Calculated properties

HfNb₆AlC₄ (No. 187); r²SCAN-L; density of states within about 0.4 eV of the Fermi level 0.469 states/eV per atom
CrCoP (No. 62), (010) face, 3.5 Å film; PBEsol+DMFT; largest lasting moment of a d shell in the paramagnet 3.221 μB; largest instantaneous moment of a d shell 3.531 μB
Rh₈CoNi (No. 10); PBEsol; volume 13.0 Å³/atom
MgZr₂N (No. 160), (11-20) face, 8.2 Å film; HSE06 (remark: doubtful: it includes the strain energy of another functional's geometry); surface energy 1.71 J/m2
RbCl₂ (No. 139), S_Cl center (6-fold site), 1 in 20; HSE06 (remark: doubtful); theoretical widest gap near the Fermi level 1.288 eV
Y₂In₂SeS₅ (No. 8); HSE06+D3; density 4.116 g/cm³; mean distance to the nearest neighbour 2.530 Å; lattice constant a 19.91 Å; lattice constant b 4.018 Å; lattice constant c 6.963 Å; β of the conventional cell 110.5 °
BaSnF₆ (No. 225), (001) face, 13.6 Å film; LAK; theoretical smallest direct gap 6.096 eV
ZrNi₂Sn (No. 194), (10-10) face, 3.7 Å film; r²SCAN; work function 3.63 eV
Y₃Pd (No. 62), (100) face, 3.5 Å film; PBEsol; work function 2.78 eV
Mn₆Fe₆CoNi₂ (No. 8); r²SCAN (remark: doubtful: the cell isn't fully relaxed); magnetic moment 2.79 μB/atom
Hf2B3C (Imm2); MACE-MPA-0 (machine-learned potential); elastic Debye temperature 626.0 K
Cr4AgZnS8 (I-4m2), neutral Cr-on-S antisite (next to 3 Cr and 1 Zn), 28-atom cell; PBEsol; density of states within about 0.4 eV of the Fermi level 0.243 states/eV per atom; spin polarisation near the Fermi level 21.36 %; net spin moment of the cell 29.58 μB; largest spin moment on one atom 3.567 μB
Fe₁₁RuSi₂ (No. 8), close pair; PBEsol; density of states within about 0.4 eV of the Fermi level 0.888 states/eV per atom; spin polarisation near the Fermi level 23.53 %; net spin moment of the cell 45.27 μB; largest spin moment on one atom 2.435 μB; interaction energy of the pair (negative for attraction) -0.528 eV
Ba2LuSbO6 (Fm-3m), neutral Sb-on-Lu antisite, 40-atom cell; PBEsol+D3(BJ); theoretical widest gap near the Fermi level 2.253 eV; theoretical gap between filled and empty levels 2.253 eV
MgZnO2 (P63mc), neutral Cu interstitial, 32-atom cell, from the pure elements; r²SCAN; formation energy 4.32 eV
Ti2Pd2In (P4/mbm); r²SCAN+SOC; volume 16.9 Å³/atom